Computed values

| Compound | Space group | Case | Theory | Remark | Result | experiment |
|---|---|---|---|---|---|---|
| Ca3ZnO4 | Pm-3m, No. 221 | - | HSE06@PBE | - | computed smallest direct gap 2.588 eV | - |
| Cs2Sn2Cl3Br3 | Pmm2 | - | r²SCAN | - | volume 37.7 Å³/atom | - |
| wurtzite AlP | - | applied [11-20]–[0001] shear of +2.25% | GFN1-xTB (tight binding) | - | energy relative to the unstrained cell 1.048 meV/atom; shear stress 0.696 GPa | - |
| Sn2SSe2Te | P3m1, No. 156 | - | DFT-LDA | doubtful: it includes the strain energy of another functional's geometry | formation energy -0.15 eV/atom | - |
| HfTiSi2O8 | I-4m2, No. 119 | - | DFT-LDA | - | mean electron effective mass 3.10 m_e | - |
| Nb2CN | P4/mmm, No. 123 | - | LDA (VWN) | - | computed band gap 0.00 eV | - |
| MoAs | I4_1md, No. 109 | -1% isotropic strain within the (001) plane | GGA-PBEsol | - | lattice constant a 3.293 Å; lattice constant c 11.63 Å; density 8.996 g/cm³; mean distance to the nearest neighbour 2.523 Å; shortest distance from Mo to its first shell of neighbours 2.523 Å; longest distance from Mo to its first shell of neighbours 2.542 Å | - |
| ScFePd | Imma | - | PET-OMat-S (machine-learned potential) | - | formation energy -0.44 eV/atom | - |
| Er6Ni7Al16 | Fm-3m, No. 225 | - | GGA-PBE | - | volume 16.3 Å³/atom | - |
| double perovskite Cs2AgInBr6 | Fm-3m | - | r²SCAN | - | bulk modulus 26 GPa | - |
| CaCl2 | - | sheet, +1.2% biaxial strain in its plane | MACE-MPA-0 (machine-learned potential) | - | energy relative to the unstrained cell 1.281 meV/atom; mean in-plane stress, positive in tension 0.333 N/m | - |
| ordered RuSn0.25Si0.75 | R3, No. 146 | - | B3PW91 | doubtful: the step to a band edge, which was taken from another method's bands, may not hold here | computed band gap 0.98 eV | - |
| Zn3S2Se | I-4m2, No. 119 | - | PET-OMat-S (machine-learned potential) | - | volume 21.3 Å³/atom | - |
| GaSb | P4/mmm, No. 123 | - | DFT-LDA | doubtful: it includes the strain energy of another functional's geometry | formation energy 0.12 eV/atom | GaSb (zincblende, F-43m): formation enthalpy = -43.9 kJ/mol, or -0.227 eV/atom (300 K) |
| L10 MnGa | P4/mmm, No. 123 | +0.5% isotropic strain within the (001) plane | MACE-MPA-0 (machine-learned potential) | - | energy relative to the unstrained cell 0.264 meV/atom; mean in-plane stress, positive in tension 0.609 GPa | - |
| TiWNbC2 | R3m | on the lattice of TiWMoC2 | GGA-PBEsol | - | density of states within about 0.2 eV of the Fermi level 0.371 states/eV per atom | - |
| LaScAlN3 | P3m1, No. 156 | - | PET-MAD-S 1.6 (machine-learned potential) | - | formation energy -1.47 eV/atom | - |
| VZn3 | Pm-3m, No. 221 | - | GGA-PBEsol | - | density of states within about 0.2 eV of the Fermi level 0.464 states/eV per atom; mean Fermi velocity 3.785 10⁵ m/s | - |
| Ni2OS | R-3m, No. 166 | - | PET-OMat-S (machine-learned potential) | - | shear modulus (Hill average) 61.38 GPa; Young's modulus (Hill average) 159.2 GPa; elastic constant C11 199.7 GPa; elastic constant C12 107.8 GPa; elastic constant C13 81.55 GPa; elastic constant C33 231.4 GPa | - |
| PbZrO2Se | P4/mmm, No. 123 | P = 6 GPa | r²SCAN | - | computed band gap 1.25 eV | - |
| rutile HfO2 | - | +1.2% [100] uniaxial strain | PET-OMAD-S+D3(BJ) (machine-learned potential) | - | energy relative to the unstrained cell 0.454 meV/atom; uniaxial stress, positive in tension 1.326 GPa | - |
| MoSe2 | - | 2D sheet | GGA-PBE | - | ionization energy 5.32 eV | - |
| HfMoSe2Te2 | P2/m, No. 10 | - | rev-vdW-DF2 | - | mean distance from the Mo site to its 6 nearest neighbours 2.651 Å | - |
| ScNbGa2 | Pmmm, No. 47 | - | RPBE | - | formation energy -0.38 eV/atom | - |